Computed values

Within r2SCAN+D3(BJ)-ATM, B_C in alpha-Nb2C [Pnma, No. 62] (1 in 8) is found to have an electronic DOS in a window of about ±0.4 eV centered on the Fermi energy of 0.510 states/eV per atom.